Task: estimate the r2SCAN+rVV10 result for monoclinic MnGeTe4 (C2/m, No. 12).
Answer: net magnetic moment 0.4 μB/atom